First-principles data

Q: What does HSE give for Tl6OSe2 (P-3m1, trigonal)?
A: The theoretical E_g^dir is 1.081 eV and the harmonic mean of the directional hole effective masses is 0.546 m₀.

Task: estimate the PET-MAD-S 1.6 (machine-learned potential) result for Ir2Ga5 (C2/c, monoclinic).
Answer: atomic volume 16.4 Å3/atom

Q: What does GGA-PBEsol give for KBiN2 (Fd-3m, cubic)?
A: The atomic volume is 27.1 Å3/atom.

Q: What does r²SCAN give for Cs4BeAs2 (R-3m, rhombohedral)?
A: The E_form is -0.56 eV/atom.

Task: estimate the r²SCAN result for V4IrNi3 (R-3m) (at 1.5 GPa) (remark: doubtful).
Answer: near-Fermi-level density of states (DOS, window half-width ≈ 0.2 eV) 0.826 states/eV per atom, spin polarisation near the Fermi level -23.80 % and maximum spin magnetic moment on a single atom 1.365 μ_B

When Zr2Si (I4/mcm) is measured, the formation enthalpy is -210 kJ/mol (298 K).
Task: estimate the rMS-RPBEl result for Zr2Si (P4/nmm) (remark: doubtful: it includes the strain energy of another functional's geometry).
Answer: E_form -0.67 eV/atom

Task: estimate the GGA-PBEsol result for tetragonal BaMoO4 (remark: doubtful).
Answer: m_e* 2.38 m₀

Q: What does HSE give for CePd2Al3In5 (Cm, monoclinic)?
A: The magnetic moment per atom is 0.09 μB/atom.

Task: estimate the PET-OMAD-S (machine-learned potential) result for Mg2CdZnS4 (P3m1, trigonal) (P3m1 atomic arrangement with 40% mixed pairs).
Answer: energy difference ΔE with respect to the P3m1 arrangement having 20% dissimilar-atom pairs 0.713 meV atom⁻¹

Task: estimate the r²SCAN result for Ba2ScSe4 (I4/mmm, tetragonal) (remark: doubtful: the average over energy may be far from the value at the Fermi level itself, and can even change the other way).
Answer: near-Fermi-level density of states (DOS, window half-width ≈ 0.2 eV) 1.032 states/eV per atom

Q: What does HSE give for CuAl2S3I (Cm, monoclinic)?
A: The atomic volume is 22.7 Å3/atom.

Q: What does DSH give for SrPbF6 (R-3, rhombohedral)?
A: The theoretical energy band gap is 7.50 eV.

Q: What does PBEsol+D3(BJ) give for C8H20AsLiO4 (C2/c, monoclinic) (external pressure of 9 GPa)?
A: The magnetic moment per atom is 0.06 μB/atom.

Q: What does HSEsol give for Mo4AlGeC2 (P-6m2)?
A: The near-Fermi-level density of states (DOS, window half-width ≈ 0.2 eV) is 0.429 states/eV per atom.

Q: What does DFT-LDA give for Ti3GaC (Pm-3m) (-3% biaxial strain in the (001) plane)?
A: The near-Fermi-level density of states (DOS, window half-width ≈ 0.2 eV) is 0.660 states/eV per atom.

Q: What does GGA-PBEsol give for InTeO3H (P-1)?
A: The E_form is -0.91 eV/atom.

Q: What does GGA-PBEsol give for SrPtSbAs (P-1)?
A: The near-Fermi-level density of states (DOS, window half-width ≈ 0.4 eV) is 0.349 states/eV per atom and the ΔE vs. Amm2 order is -8.390 meV atom⁻¹.

Q: What does GGA-PBEsol give for Cs4RbKBi2 (P-6, hexagonal)?
A: The atomic volume is 52.1 Å3/atom.

Q: What does r2SCAN0 give for CdZn3Te4 (I-42m, tetragonal)?
A: The theoretical energy band gap is 3.01 eV.

Q: What does r2SCAN+rVV10 give for PtS2 (P63mc, hexagonal) (using the PbS2 cell parameters)?
A: The elastic modulus C44 is 8.19 GPa.

Q: What does GGA-PBEsol give for CaAl2S4 (I422, tetragonal) (+1.6% axial strain in the [100] direction) (remark: without LO-TO splitting)?
A: The top zone-centre optical mode is 507 cm-1.

Q: What does rev-vdW-DF2 give for NCl (F-43m)?
A: The E_form is 2.44 eV/atom.

Task: estimate the TM result for Pd3Ga7 (Im-3m, cubic).
Answer: theoretical energy band gap 0.00 eV

Q: What does WC give for IrAl2 (Fm-3m, cubic) (-1% axial strain in the [111] direction)?
A: The near-Fermi-level density of states (DOS, window half-width ≈ 0.2 eV) is 0.417 states/eV per atom and the mean Fermi speed is 8.490 10⁵ m/s.